r²SCAN+rVV10 with HSE06 band edges predicts that PtSSe on Mo0.25W0.75Se2 (remark: this method failed a lab check: barrier for holes) has a barrier height for holes going from Mo0.25W0.75Se2 to PtSSe of 0.636 eV.
r²SCAN+rVV10 with HSE06 band edges gives Pbam Pb3O4(110) on P63/mmc MoSe2(0001) a barrier height for holes going from Pb3O4 to MoSe2 of -0.17 eV and a barrier height for electrons going from MoSe2 to Pb3O4 of 0.17 eV.
DFT-r2SCAN predicts that the amorphous ZrO2/crystalline Nb3ZrN4 interface (remark: a learned potential made the glass) has a Φm,vac (separated metal slab) of 2.599 eV and an unrelaxed work of separation of 2.465 J m-2.
DFT-r2SCAN predicts that Al-doped NiSi(212)/Si(001) interface (Al on Si site) (1.69 x 10^14 cm^-2) (remark: a nearly equal site gives another shift; the contact is strongly strained; an idealized interface; this method failed its lab check) has a relative energy (Si site in bulk-like NiSi vs. main interface site) of 0.26 eV.
DFT-r2SCAN predicts that a Sr/Ge(110) Schottky contact has an energy per unit interface area of -1.42 J m-2.
r²SCAN+rVV10 predicts that a hexagonal Pd2Ge(10-11)/tetragonal MnF2(110) junction (remark: this method failed a lab check: work of separation) has a work of separation of 0.67 J m-2.
r²SCAN+rVV10 gives a hexagonal WN(10-10)/triclinic HfZrO4(110) [baddeleyite (110)] junction (remark: this method failed a lab check: work of separation) a work of separation of 1.55 J m-2.
DFT-r2SCAN gives the amorphous Al2O3/crystalline Hf3TiN4 interface (remark: a learned potential made the glass; this method failed its lab check) a gate electrode EWF of 4.984 eV.
HSE06 with r²SCAN's spin-orbit shift predicts that monolayer PtSeTe stacked on monolayer Mo0.75W0.25Se2 has a computed bandgap of Mo0.75W0.25Se2 of 1.776 eV and a computed bandgap of PtSeTe of 1.131 eV.
r²SCAN with HSE06 band edges predicts that a W5Si3/Ge(110) Schottky contact has an n-type barrier height of 0.60 eV and a p-type barrier height of 0.06 eV.
r²SCAN+rVV10 gives a hexagonal Nb2AlC(0001)/trigonal CaCd2Sb2(0001) junction a minimum distance across the interface d_min of 2.86 Å and an interface dipole of 0.89 eV.
r²SCAN+rVV10 with HSE06 band edges predicts that Zn(0001) on Ga2O3(11−20) (corundum structure) has an n-type barrier height of 0.26 eV.
r²SCAN+rVV10 gives a hexagonal BN(0001)/cubic TiN(100) junction (remark: an idealized interface; this method failed its lab check) a frozen-ion A/C of the interface of 0.9 m²/F and an interface contribution to EOT (frozen ions) of 0.3 Å.
r²SCAN with hybrid band edges gives the amorphous La0.6Be0.4O1.3/GaSb heterojunction (remark: a learned potential made the glass; this method failed its lab check) a conduction band offset (La0.6Be0.4O1.3 minus GaSb) of 2.536 eV and a valence band offset (barrier for holes from GaSb into La0.6Be0.4O1.3) of 2.693 eV.
r²SCAN+rVV10 gives Cmcm ZrSi2(021) on Pbca ZnSb(100) (remark: this method failed a lab check: work of separation) a work of separation of 1.12 J m-2.
r²SCAN+rVV10 predicts that a hexagonal PtSb(10-10)/tetragonal TiGa3(001) junction has a work of separation of 1.88 J m-2, a minimum distance across the interface d_min of 2.42 Å and a CPD of 0.25 eV.